Calculated properties

Formula  Symmetry  Method  Volume per atom [Å³ per atom]
AsSc₄Se₄  I4/m  vdW-DF-cx  22.1
SnHgS2  P-3m1  PET-OMat-S (machine-learned potential)  29.2
GdPd2Si  Pnma  MACE-MPA-0 (machine-learned potential)  18.1
TiCu2Ag2Al  Amm2  PET-MAD-S 1.6 (machine-learned potential)  14.6